When WMo$_3$S$_4$Se$_4$ (P3m1, No. 156) (biaxial ε$_∥$ = -2%, (0001) plane) is calculated with GFN1-xTB (tight binding) (remark: doubtful: it relaxed to a cell whose proportions differ from the given one's by over 8%), the hole effective mass (harmonic mean over directions) is 1.313 m_e, the E(ε) − E(0) is 8.747 meV/atom and the mean in-plane normal stress in the tension-positive convention is -3.885 GPa. We ran PBEsol on MgLa$_2$TiO$_6$ (P2$_1$/c, No. 14) (+1.6% uniaxial deformation along [100], cell otherwise fixed) (remark: doubtful) and found that its hole effective mass (harmonic mean over directions) is 1.143 m_e. When T2-MgAl$_2$C$_2$ (biaxial ε$_∥$ = -1.6%, (11-20) plane) is calculated with PBEsol (remark: doubtful), the hole effective mass (harmonic mean over directions) is 0.626 m_e. We ran PBE on TaNbO$_5$ (Pm, No. 6) (+3% equibiaxial strain in (001), other strain components zero) (remark: doubtful) and found that its hole effective mass (harmonic mean over directions) is 2.215 m_e. We ran r²SCAN on Ga$_3$AlAs$_3$P (Amm2, No. 38) and found that its hole effective mass (harmonic mean over directions) is 0.185 m_e. We ran PBE on BaPbSn2O6 (P4/mmm) (+0.5% uniaxial strain along [001]) (remark: doubtful) and found that its hole effective mass (harmonic mean over directions) is 1.482 m_e. When ZnGaAlO$_4$ (Imma, No. 74) is calculated with PBE (remark: doubtful), the hole effective mass (harmonic mean over directions) is 1.503 m_e. When InGa$_4$As$_5$ (I-4, No. 82) is calculated with r²SCAN, the hole effective mass (harmonic mean over directions) is 0.099 m_e, the Hill-averaged shear modulus G$_H$ is 43.13 GPa, the Young's modulus (Voigt–Reuss–Hill average) is 107.2 GPa, the c$_{11}$ is 118.5 GPa and the c$_{12}$ is 41.16 GPa.